First-principles data

- amorphous HfAl2O5, reaction Al-O + HF → Al-F + H-O of one molecule with one Al-O bond, at one 1.85 Å bond picked for a low transition state, with the attacked Al bonded to 5 O, and the leaving O to 3 Al at angles of 95° and 125° to the bond, in the product: r2SCAN+rVV10 (remark: a learned potential made the glass; other bonds change too; the molecule falls apart with no barrier; the attacked bond doesn't fully break) separation between the Al under attack and the departing O 1.94 Å, interatomic distance from the attacked Al center to the F of the reacting molecule 1.90 Å, separation between the incoming molecule's F and the transferred H 2.24 Å, d(O_leaving–H_transferred) 0.98 Å
- Al2O3 in the amorphous state, reaction Al-O + H2O → Al-OH + H-O of one molecule with one Al-O bond, reactant complex, one representative bond of original length 1.79 Å between the attacked Al (bound to 4 O) and the leaving O (bound to 3 Al, at 125° and 134° to the bond): r2SCAN+rVV10 (remark: a learned potential made the glass; other bonds change too) separation between the Al under attack and the departing O 1.81 Å, interatomic distance from the attacked Al center to the O of the reacting molecule 2.89 Å, separation between the incoming molecule's O and the transferred H 1.07 Å, d(O_leaving–H_transferred) 2.63 Å